Simulation summary

## ErPdBi [F$\bar{4}$3m, no. 216]
MS-B86bl results
net magnetization: 0.95 μB per atom

## FeNiB$_2$ [Amm2, no. 38]
AM05 results
net magnetization: 0.23 μB per atom

## MgMnMo$_2$O$_8$ [P2, no. 3], +0.5% biaxial strain parallel to (010)
HSE06 hybrid DFT results
net magnetization: 0.42 μB per atom

## Co$_3$Fe$_5$ [Pmm2, no. 25]
HSE06 hybrid DFT results
net magnetization: 2.63 μB per atom

## CrGa [Fd$\bar{3}$m, no. 227]
HISS results
net magnetization: 0.00 μB per atom

## Ru$_6$CoCu [Pm$\bar{3}$, no. 200], lattice parameters set to Ru$_6$CoAg values
GAM results
remark: doubtful
net magnetization: 0.72 μB per atom

## MgTi3Fe4 [R-3m]
rVV10+SOC results
net magnetization: 0.19 μB per atom

## ScIrCo$_2$ [P4/mmm, no. 123], lattice parameters set to ScIrRh$_2$ values
v2-sregTM results
net magnetization: 0.86 μB per atom

## MnPd2Co3 [C2/m]
HSE06 hybrid DFT results
net magnetization: 1.84 μB per atom

## Na2ScCrSe4 [P2/m], spins parallel
HSE06 hybrid DFT results
net magnetization: 0.38 μB per atom

## WMn2AlB4 [Pmmm]
rSCAN results
net magnetization: 0.45 μB per atom

## NbCo$_2$Ir [Fm$\bar{3}$m, no. 225], lattice parameters set to NbCo$_2$Al values
AM05+SOC results
net magnetization: 0.46 μB per atom

## Ca$_2$CeIr [Cmcm, no. 63]
r2SCAN+SOC results
net magnetization: 0.27 μB per atom

## K2NiF4-type La$_2$NiO$_4$, +2% biaxial strain parallel to (001)
GGA-PBEsol results
net magnetization: 0.08 μB per atom

## Ni (nickel) [Pm$\bar{3}$n, no. 223]
r2SCAN-L results
net magnetization: 0.62 μB per atom
experiment: Ni (Fm-3m): saturation moment per atom 0.6 μB (bulk value)

## Zr$_2$Mn$_6$B [Fm$\bar{3}$m, no. 225]
GGA-PBEsol results
net magnetization: 1.21 μB per atom

## Mn8Co10NiPd [I4/mmm], at 2.5 GPa
r2SCAN meta-GGA results
net magnetization: 1.87 μB per atom

## CrPt$_6$Pb [P4/mmm, no. 123]
PBEsol+SOC results
net magnetization: 0.35 μB per atom

## Ni2GeO4 [Fd-3m], at 5 GPa
TASK results
net magnetization: 0.57 μB per atom

## HfTa$_2$Fe$_3$ [P4/mmm, no. 123], lattice parameters set to NbTa$_2$Fe$_3$ values
GGA-PBEsol results
net magnetization: 0.30 μB per atom

## MnFe$_3$Co$_3$ [Fmm2, no. 42], +2.4% uniaxial deformation along [010]
r2SCAN+rVV10 results
net magnetization: 2.48 μB per atom

## Sr$_2$FeTaO$_6$ [P4/mmm, no. 123], +1% biaxial strain parallel to (001)
LAK results
net magnetization: 0.49 μB per atom

## ordered CuCo$_2$Sn$_{0.75}$Si$_{0.25}$ [R$\bar{3}$m, no. 166]
r2SCAN meta-GGA results
net magnetization: 0.48 μB per atom

## KNdSe$_2$ [R$\bar{3}$m, no. 166]
LDA+U+SOC results
remark: not the ground state
net magnetization: 0.73 μB per atom